Computed values

LAK on r2SCAN geometries run on amorphous InZnO_x (In/Zn = 1/2), O atom (bonded to 2 In and 2 Zn; 3.50 Å from the defect) at an O vacancy holding two H (charge +2; as one H on metal and a hydroxyl; the missing O was bonded to 2 In and 2 Zn; nearest metals Zn at 2.0 Å, In at 2.1 Å, In at 2.6 Å, Zn at 3.0 Å and Zn at 3.0 Å) (remark: such values missed their lab check; a learned potential made the glass) finished: ¹⁷O quadrupolar coupling constant C_Q = 6.00 MHz
DD-PBE0 on HSE06 geometries run on rutile GeO2 in P4_2/mnm, Ge-site vacancy, charge -3, spin 1/2, about C1 symmetry, nucleus: Ge with 6 O at 1.76 to 1.98 Å, 4.33 Å from the atom with the most spin finished: e²qQ/h of ⁷³Ge = 24.3 MHz, spin density integrated over the atom's Voronoi cell = -0.001 electrons
ωB97M-V//ωB97X-D3(BJ) run on gas-phase dissociative electron attachment e⁻ + HfCp2(NH2) → HfCp(NH2)⁻ + Cp (remark: not checked against measurements) finished: thermodynamic threshold (T = 0 K) = 4.41 eV
r2SCAN+rVV10//rev-vdW-DF2 run on Si2Ta in P6_422, (10-11) facet, outer planes as cut: TaSi/Si/Si/Si at depths of 0.0/0.5/1.1/1.2 Å (remark: not checked against measurements) finished: surface energy σ (at mid-range chemical potentials) = 2.64 J/m2
DD-RSH-CAM run on rhombohedral Bi2Te3 in R-3m, C on Te's site, on the 6c site with 3 Bi + 2 Te neighbours at a mean 3.36 Å (remark: spin-orbit coupling matters here, and is left out; may be too deep; this method missed its lab check) finished: charge-state transition level (-1/-2) referenced to the VBM = 0.28 eV, charge-state transition level (-1/-2) under the CBM = 0.41 eV
PBE0-D3(BJ)//ωB97X-D3(BJ) run on gas-phase dissociative electron attachment e⁻ + SnMe3(NEt2) → SnMe2(NEt2)⁻ + CH3 (remark: not checked against measurements) finished: thermodynamic threshold (T = 0 K) = 1.14 eV
rev-vdW-DF2//r2SCAN+rVV10 run on OH-terminated amorphous SiO2 (4.1 OH nm⁻²), reaction O-[C4H12NSi]* + HfCp2Me2 → O-Hf(C5H5)2Me* + [C4H12NSi]Me (HfCp2Me2 = bis(cyclopentadienyl)dimethylhafnium) at a full inhibitor layer of bis(dimethylamino)dimethylsilane (bound by SiMe2(NMe2)2 + H* → SiC4H12N* + C2H7N; 2.1 per nm²), 1.45 nm² supercell (remark: not checked against measurements; one patch of a glass that a learned potential made; the slab has a lower form) finished: ΔE_rxn (separated reactants → adsorbed products) = -0.89 eV, reaction energy from the separated reactants to the separated products = -0.33 eV
PBE0-D3(BJ)//ωB97X-D3(BJ) run on gas-phase DEA reaction e⁻ + AuH → Au + H⁻ (remark: not checked against measurements) finished: thermodynamic threshold (T = 0 K) = 2.36 eV
r2SCAN+rVV10 on rescaled PBEsol geometries run on Mo in Im-3m, step edge parallel to [001] between (110) terraces, unreconstructed, monatomic step, from vicinal (750), terrace width 13.3 Å (remark: such dipoles came out smaller than the few measured ones) finished: step dipole per period along the edge (positive values lower the work function) = 0.270 D
RPBE//rev-vdW-DF2 run on CCHCH2CCCH2CH2CO/Ru(0001) adsorption system (remark: the same calculation in rev-vdW-DF2 missed its lab check) finished: formation energy (gas-phase references: CH4, H2O, H2) = 9.66 eV
r2SCAN with semicore states run on amorphous InGaZnO4 of low density (5.24 g/cm³), O atom (bonded to 1 In, 1 Ga and 1 Zn at 1.85 to 2.08 Å), defect-free, quenched sample 6 (remark: such values missed their lab check; a learned potential made the glass) finished: ¹⁷O quadrupolar coupling constant C_Q = 5.04 MHz
r2SCAN+rVV10 run on initially bare amorphous HfO2 surface at an adsorbed HF coverage of 15.1 nm⁻², 1.20 nm² surface cell (remark: a rebuilt layer, which a real surface needn't reach; one patch of a glass that a learned potential made) finished: vacuum potential energy step change from the unmodified surface, relative to the deep-slab potential = 0.37 eV
rev-vdW-DF2 run on single Mn atom on freestanding pristine monolayer 1H-TaS2, at its adsorption site (remark: the same calculation in r2SCAN+rVV10 missed its lab check) finished: out-of-plane distance from the center plane of the sheet = 2.23 Å
rev-vdW-DF2//r2SCAN+rVV10 run on bare Pt(111), reaction RuO4 → RuO3* + O*, 1.07 nm² cell (remark: r2SCAN+rVV10 missed its lab check on barriers; a structure isn't fully relaxed; its electronic state is in doubt) finished: reaction barrier from the adsorbed state = 0.64 eV, transition-state energy referenced to the reactants at infinite separation = -1.13 eV
r2SCAN on r2SCAN+rVV10 geometries run on organosilicate glass (SiCOH) with one methyl group to each Si (modelled as Si22C22O33H66), reaction Si-O + H2O → Si-OH + H-O of one molecule with one Si-O bond, at one 1.62 Å bond picked as typical, with the attacked Si bonded to 3 O and 1 C, and the leaving O to 2 Si at an angle of 168° to the bond (remark: the same calculation in r2SCAN+rVV10 missed its lab check on reaction energies; the glass is a bond-switching model) finished: ΔE_rxn (vs. free molecule + empty glass, negative = favourable) = 0.00 eV
rev-vdW-DF2 run on interstitially dissolved O in the subsurface region of Al3Sc(111) terminated by Al and Sc, least tightly bound of 4 adsorbed O per cell (4.6 per nm²), incorporated at its most favorable site up to 2.15 Å into the slab, with the others kept on the surface finished: O vibrational frequency (lowest of three modes, frozen lattice) = 323 1/cm, O vibrational frequency (second highest of three modes, frozen lattice) = 418 1/cm, vibrational wavenumber of O in the frozen host (highest of its three modes) = 585 1/cm